Computed values

Ga2SbP in I-42d, hole transport; r²SCAN + spin-orbit coupling (remark: The undoped crystal's own electrons and holes change the coefficient by 10 μV/K or more up to 10¹⁸ per cm³ at 900 K, and the second set's often at heavier doping and lower temperature too. Those values hang on the gap, and on giving electrons and holes the same relaxation time. r2SCAN usually makes a gap too narrow. HSE06 gives these bands a gap of 1.53 eV); Seebeck coefficient at 900 K (doping 1e+18 per cm³) 603 μV/K; Seebeck coefficient at 900 K (doping 1e+19 per cm³) 420 μV/K; Seebeck coefficient at 900 K (doping 1e+20 per cm³) 238 μV/K; Seebeck coefficient at 900 K (doping 1e+21 per cm³) 105 μV/K
CaSb2S4 in C2; r²SCAN+rVV10 and r²SCAN; elastic constant (C46) -0.6 GPa
Ca2SrPN in P4/mmm, electrons in the conduction band; r²SCAN + spin-orbit coupling (remark: The undoped crystal's own electrons and holes change the coefficient by 10 μV/K or more up to 10¹⁸ per cm³ at 900 K, and the second set's often at heavier doping and lower temperature too. Those values hang on the gap, and on giving electrons and holes the same relaxation time. r2SCAN usually makes a gap too narrow. HSE06 gives these bands a gap of 1.17 eV); highest power factor over relaxation time (300 K) 3.4 ×10¹⁰ W/(m K² s); highest power factor over relaxation time (600 K) 12 ×10¹⁰ W/(m K² s); highest power factor over relaxation time (900 K) 24 ×10¹⁰ W/(m K² s)
MgBi2S4 in C2/m; HSE06 + spin-orbit coupling; undoped conductivity over relaxation time (900 K) 0.00014 ×10¹⁸ per Ω m s
GaNbO4 in C2/m, electrons; HSE06 + spin-orbit coupling; Seebeck coefficient at 300 K (doping 1e+18 per cm³) -659 μV/K; Seebeck coefficient at 300 K (doping 1e+19 per cm³) -460 μV/K; Seebeck coefficient at 300 K (doping 1e+20 per cm³) -262 μV/K; Seebeck coefficient at 300 K (doping 1e+21 per cm³) -80 μV/K
TeSe2 in R-3m; HSE06 + spin-orbit coupling; undoped Seebeck coefficient with scattering by density of states (300 K) -380 μV/K; undoped Seebeck coefficient with scattering by density of states (600 K) -173 μV/K; undoped Seebeck coefficient with scattering by density of states (900 K) -110 μV/K
Sr(OH)2·H2O in Pmc2_1; r²SCAN+rVV10 (remark: without LO-TO splitting); highest zone-center phonon 3775 cm⁻¹
yttrium borate in R-3c, for T = 600 K; r²SCAN; cubic forces at classical thermal displacements percent of harmonic 20; four phonon percent of heat carrying phonons scattering 16; tunnelling percent of conductivity 15
W4VSi10 in I4/mmm; r²SCAN; resistivity rise at 300 K 0.42 % per K; resistivity at 77 K 1.7 μΩ cm; resistivity of 8nm wire along best of three axes at 300 K 44 μΩ cm; current weighted mean free path at 300 K 22 nm; Drude lifetime at 300 K 30 fs; electronic thermal conductivity by Wiedemann Franz at 300 K 34 W/(m K)
MoZnCa2O6 in P2_1/c; r²SCAN; rms displacement along one axis at 298 K (Ca) 0.088 Å; rms displacement along one axis at 298 K (Zn) 0.080 Å; rms displacement along one axis at 298 K (Mo) 0.062 Å; rms displacement along one axis at 298 K (O) 0.085 Å
SnCa2Br6 in P-31m, for T = 300 K; r²SCAN+rVV10; frequency below which heat is carried in 100 nm grains (50%) 36 cm-1; frequency below which heat is carried in 100 nm grains (90%) 86 cm-1
Cs2NaCrF6 in R-3m; r²SCAN+U; rms displacement along one axis at 298 K (Cs) 0.124 Å; rms displacement along one axis at 298 K (Na) 0.113 Å; rms displacement along one axis at 298 K (Cr) 0.092 Å; rms displacement along one axis at 298 K (F) 0.128 Å